{"formula": "Li₂FeInO₄", "sg": "Pm, #6", "xc": "r2SCAN+U", "net moment [μB per atom]": 0.00}
{"formula": "NiP2", "sg": "R-3", "xc": "r2SCAN", "net moment [μB per atom]": 0.00}
{"formula": "ZnGa2", "sg": "P4/mmm", "xc": "r2SCAN", "net moment [μB per atom]": 0.00}
{"formula": "LiBe₃GaS₅", "sg": "P1, #1", "xc": "r2SCAN", "net moment [μB per atom]": 0.00}
{"formula": "HfVNiRh₅", "sg": "P4/mmm, #123", "xc": "r2SCAN", "net moment [μB per atom]": 0.00}
{"formula": "Hg₃Al₂S₂Br₄", "sg": "P1̄, #2", "xc": "r2SCAN+rVV10", "net moment [μB per atom]": 0.00}
{"formula": "ZnP₂S₃", "sg": "P3, #143", "xc": "r2SCAN+rVV10", "net moment [μB per atom]": 0.00}
{"formula": "Bi4Br3", "sg": "P-31m", "xc": "r2SCAN+rVV10", "net moment [μB per atom]": 0.00}
{"formula": "LaCoSn₂", "sg": "Cmcm, #63", "xc": "r2SCAN", "net moment [μB per atom]": 0.00}
{"formula": "Na₂BeFeF₆", "sg": "Immm, #71", "xc": "r2SCAN+U", "net moment [μB per atom]": 0.00}
{"formula": "Nd₂TiO₂Se₃", "sg": "C222₁, #20", "xc": "r2SCANh", "remark": "4f moments left out", "net moment [μB per atom]": 0.00}
{"formula": "Rb₃(NO₂)Br₂", "sg": "P1, #1", "xc": "r2SCAN+rVV10", "net moment [μB per atom]": 0.00}